bare W(110) versus amorphous Si3N4 with 4.3 NH2 and 4.3 NH per nm², initial uptake of methoxo(methyl)bis(methylcyclopentadienyl)hafnium after the inhibitor (dimethylamino)trimethylsilane (100 Pa; a full layer wherever it stays), precursor at 10 Pa | transition-state theory on r2SCAN+rVV10 (no better than guessing on published processes) (remark: this method missed its lab check on sticking probabilities; first steps on ideal surfaces, not a film's selectivity; one patch of a glass that a learned potential made; the slab has a lower form; this approach missed its lab check on selectivity; uptake on W(110) is rough) | log10 of the uptake selectivity for W(110) over Si3N4 (ratio of rates) at 150 °C: -1.7 | log10 of the uptake selectivity for W(110) over Si3N4 (ratio of rates) at 250 °C: -1.4 | log10 of the uptake selectivity for W(110) over Si3N4 (ratio of rates) at 350 °C: -1.1